compound & symmetry & theory & result \\
\hline
tetragonal ZrIn & P4/mmm & r²SCAN & average interband ε₂ between 800 and 2500 nm 17 \\
orthorhombic BaCaTe2 & Pmmn & r2SCAN+rVV10 & computed direct gap Eg^dir 1.83 eV; computed Eg^SOC 1.57 eV \\
orthorhombic U2Mo & Fmmm & r²SCAN & ΔHf 0.1 eV/atom \\
hexagonal Ba2Pt7Ga12 & P-6 & r²SCAN & avg. Bader charge (Ba) 1.26 e; avg. Bader charge (Pt) -1.28 e; avg. Bader charge (Ga) 0.53 e \\